Q: What does HSE06 give for LuLi2Ag3 (P-3m1)?
A: The density of states within about 0.4 eV of the Fermi level is 0.419 states/eV per atom.

Task: estimate the r²SCAN+rVV10 result for N substituting for O in RuO2 (P42/mnm) (6.25% N).
Answer: density of states within about 0.4 eV of the Fermi level 0.600 states/eV per atom

Task: estimate the PBEsol result for Ge substituting for In in Ce3InC (R-3m) (1 in 7).
Answer: density of states within about 0.4 eV of the Fermi level 2.916 states/eV per atom, spin polarisation near the Fermi level 31.49 %, net spin moment of the cell 10.21 μB and largest spin moment on one atom 0.387 μB

Task: estimate the vdW-DF2 result for Au replacing In in L12 Pt₃In (No. 221) (1/8 substitution).
Answer: density of states within about 0.4 eV of the Fermi level 0.917 states/eV per atom

Q: What does PBEsol give for a neutral P antisite on the Cu site in copper(I) tetrathiophosphate (No. 215) (32 atoms per supercell)?
A: The density of states within about 0.4 eV of the Fermi level is 0.117 states/eV per atom.

Q: What does PBEsol give for a neutral Ti vacancy in Sn1 Ti1 Zr1 (No. 157) (27 atoms per supercell)?
A: The density of states within about 0.4 eV of the Fermi level is 0.935 states/eV per atom.

Q: What does HSE06 give for Zn replacing In (next to 3 S and 3 Se) in In4 S2 Se3 (No. 12) (1/12 substitution)?
A: The density of states within about 0.4 eV of the Fermi level is 0.178 states/eV per atom.

Q: What does r²SCAN+rVV10 give for Sc replacing Ni in Cu3Au-type Ni₃In (1/24 substitution)?
A: The density of states within about 0.4 eV of the Fermi level is 0.765 states/eV per atom, the spin polarisation near the Fermi level is -37.29 %, the net spin moment of the cell is 4.628 μB and the largest spin moment on one atom is 0.438 μB.

Task: estimate the v2-sregTM result for Ge1 Pd1 Ti1 (No. 189).
Answer: density of states within about 0.4 eV of the Fermi level 0.622 states/eV per atom

Task: estimate the r²SCAN result for a neutral Sc vacancy (next to 1 Cu and 1 Ru) in Cu2 Ru1 Sc8 (No. 2) (33 atoms per supercell) (remark: doubtful: a label or description may not fit the structure that was computed).
Answer: density of states within about 0.4 eV of the Fermi level 0.825 states/eV per atom

Q: What does v2-sregTM give for Bi replacing Mo in Cr3Si-type Mo₃Al (1/24 substitution)?
A: The density of states within about 0.4 eV of the Fermi level is 0.544 states/eV per atom.

Q: What does r²SCAN+rVV10 give for Ni replacing Si (next to 3 Co, 3 Mo, 1 Ru and 3 Si) in Co2 Mo3 Ru1 Si3 (No. 156) (1/12 substitution)?
A: The density of states within about 0.4 eV of the Fermi level is 0.646 states/eV per atom.

Task: estimate the HSE06 result for Pd replacing Ge (site 1 of 3) in Ge4 Ir1 (No. 152) (1/24 substitution).
Answer: density of states within about 0.4 eV of the Fermi level 0.227 states/eV per atom

Task: estimate the r²SCAN result for Ag substituting for Mn in B2 MnPd (Pm-3m) (12.5% Ag) (remark: not the ground state).
Answer: density of states within about 0.4 eV of the Fermi level 0.414 states/eV per atom, spin polarisation near the Fermi level -35.75 %, net spin moment of the cell 32.12 μB and largest spin moment on one atom 4.301 μB

Q: What does r²SCAN give for Ni replacing Zn (site 2 of 3) in Sn1 Y6 Zn5 (No. 12) (1/10 substitution)?
A: The density of states within about 0.4 eV of the Fermi level is 0.646 states/eV per atom.

Q: What does HISS give for a neutral Y antisite on the Ir site (next to 3 Y and 6 Zn) in Ir1 Y1 Zn1 (No. 157) (27 atoms per supercell)?
A: The density of states within about 0.4 eV of the Fermi level is 0.474 states/eV per atom.